First-principles data

Compound  System  Method  Remark  Result
amorphous SiO2 with 4.1 OH per nm²  reaction O-H* + O-B(OH)2* → (O)2B(OH)* + H2O (condensation; following O-H* + BCl3 → O-BCl2* + HCl and then O-BCl2* + H2O → O-BCl(OH)* + HCl and then O-BCl(OH)* + H2O → O-B(OH)2* + HCl; the grafted B is bonded to one O of the surface), 1.45 nm² cell  rev-vdW-DF2//r2SCAN+rVV10  not checked against measurements; one patch of a glass that a learned potential made  activation barrier 0.68 eV; reverse barrier (from the adsorbed products) 0.86 eV
H-terminated Si(110) except at the reaction site  reaction CH3* + H* → CH4(g) (recombinative desorption) at two top atoms that face each other across a trough (Si-CH3 and Si-H), 1.25 nm² cell  HSE06-D3(BJ)//r2SCAN+rVV10 with a CCSD(T) cluster correction  r2SCAN+rVV10 missed its lab check on barriers  activation barrier (from the start of the path) 3.31 eV
bare wurtzite ZnO(10-10)  reaction H2O → OH* + H* (dissociative adsorption), 1.34 nm² cell  RPBE//r2SCAN+rVV10  r2SCAN+rVV10 missed its lab check on barriers; a higher saddle may lie on the way; a lower path may exist  activation barrier (from the adsorbed state) 0.51 eV; transition-state energy (relative to the separated reactants) -0.22 eV; reverse barrier 0.63 eV
otherwise H-covered Ge(110)  reaction B(CH3)3(g) → B(CH3)2* + CH3* (dissociative adsorption) at two bonded surface atoms (bare Ge and bare Ge), 1.36 nm² cell  HSE06-D3(BJ)//r2SCAN+rVV10 with a ωB97M-V cluster correction  r2SCAN+rVV10 missed its lab check on barriers  activation barrier (from the adsorbed state) 0.86 eV; transition-state energy (relative to the separated reactants) 0.41 eV; reverse barrier 1.69 eV; overall barrier (largest rise from any state to a later one) 0.86 eV
3/4-ML Cl-covered GaN(0001) (ML = one Cl per top Ga)  etch step *GaCl2 + *N + HF(g) + HF(g) → *GaCl2-F + *N-H + HF(g), where F is shared with Ga and Ga (HF splitting its H-F bond over GaCl2 and N, with a second HF as the proton's relay), 1.05 nm² cell  ωB97M-V//r2SCAN+rVV10  not checked against measurements; a higher saddle may lie on the way; other bonds change too; the polar slab has an unscreened field; the saddle covers only a later part of the step  activation barrier (from the adsorbed state) 1.89 eV; transition-state energy (relative to the separated reactants) 0.92 eV; overall barrier (largest rise from any state to a later one, desorption included) 1.89 eV
hydroxylated α-Al$_2$O$_3$ (0001) with a bridging OH density of 15.3 nm⁻²  reaction O-AlMeCl* + N2O → O-AlCl(OMe)* + N2 (oxidant's insertion; following O-H* + AlMe2Cl → O-AlMeCl* + CH4; the grafted Al is bonded to one O and two OH of the surface), 1.37 nm² cell  HSE06-D3(BJ)//r2SCAN+rVV10  not checked against measurements  activation barrier (from the adsorbed state) 2.00 eV; transition-state energy (relative to the separated reactants) 1.64 eV; reverse barrier (from the adsorbed products) 5.38 eV; overall barrier (largest rise from any state to a later one, desorption included) 2.00 eV
H-covered C(110) diamond  reaction NH2(g) + H* → NH3(g) (abstraction by a radical) at a surface C atom, 1.07 nm² cell  HSE06-D3(BJ)//r2SCAN+rVV10 with a ωB97M-V cluster correction  r2SCAN+rVV10 missed its lab check on barriers  activation barrier (from the adsorbed state) 0.33 eV; transition-state energy (relative to the separated reactants) 0.19 eV; reverse barrier (from the adsorbed products) 0.92 eV; overall barrier (largest rise from any state to a later one, desorption included) 0.33 eV
hydroxylated monoclinic HfO$_2$ ($\bar{1}$11) with terminal and bridging OH densities of 2.3 and 2.3 nm⁻² respectively  reaction O-H* + GeF4 → O-GeF3* + HF (first ligand exchange), 1.31 nm² cell  rev-vdW-DF2//r2SCAN+rVV10  r2SCAN+rVV10 missed its lab check on barriers; other bonds change too  activation barrier (from the adsorbed state) 1.00 eV; overall barrier (largest rise from any state to a later one, desorption included) 1.07 eV
β-Si$_3$N$_4$(10$\bar{1}$0) with 4.5 × 10¹⁴ NH$_2$/cm² and 4.5 × 10¹⁴ NH/cm²  etch step (*N)2Si(OH)2 + H2O(g) → (*N)Si(OH)3 + *NH (H2O breaking the Si-N back bond; once the site has reacted with 1 H2O), 1.32 nm² cell  rev-vdW-DF2//r2SCAN+rVV10  r2SCAN+rVV10 missed its lab check on barriers; a lower path may exist  activation barrier (from the adsorbed state) 2.17 eV; transition-state energy (relative to the separated reactants) 1.55 eV; reverse barrier 1.66 eV
non-crystalline AlOF  ligand transfer F* + Ga(NMe2)3 → NMe2* + GaF(NMe2)2, which hands NMe2 to a top Al atom (originally bonded to 4 F and 2 O), 1.39 nm² cell  HSE06-D3(BJ)//r2SCAN+rVV10  r2SCAN+rVV10 missed its lab check on barriers; a higher saddle may lie on the way; a lower path may exist; one site of one small amorphous model; the barrier may be largely the molecule's release from another site; the starting site has a lower form  activation barrier (from the adsorbed state) 3.35 eV; transition-state energy (relative to the separated reactants) 0.00 eV; reverse barrier (from the adsorbed products) 2.11 eV; overall barrier (largest rise from any state to a later one, desorption included) 3.35 eV
H-passivated Ge(001)-(2×1)  reaction AsH3(g) + H* → AsH2* + H2(g) (exchange with a surface group; the two bonds swap partners) at a surface Sn atom next to Ge, 2.56 nm² cell  ωB97M-V//r2SCAN+rVV10  not checked against measurements  activation barrier (from the adsorbed state) 1.98 eV; transition-state energy (relative to the separated reactants) 1.73 eV; reverse barrier (from the adsorbed products) 2.41 eV; overall barrier (largest rise from any state to a later one, desorption included) 1.98 eV